Computed values

rev-vdW-DF2//r2SCAN+rVV10 run on Hf(NMe2)4 adsorbed on fluorinated anatase TiO2(001), with 4.7 terminal F per nm², coverage 0.78 per nm², reacted: split into HfC6H18N3 (on F, O and Ti) and C2H6N (on Ti), 1 Hf-N bond opened (remark: not checked against measurements; the real surface's reconstruction is left out; other products may be lower) finished: reactive adsorption energy relative to the gas-phase molecule (negative = exothermic) = -2.59 eV